First-principles data

Task: estimate the r2SCAN+rVV10 result for KCuAuBr6 (P1).
Answer: Cu spin moment magnitude (with SOC) 0.48 Bohr magnetons